Calculated properties

RPBE//rev-vdW-DF2 predicts that cyclo[C(CHCH₂)CHCHCHCHCH]* + O* → cyclo[C(CHCH)CHCHCHCHCH]* + OH* on Mo(110) has a transition-state energy relative to the separately adsorbed reactants of 1.44 eV.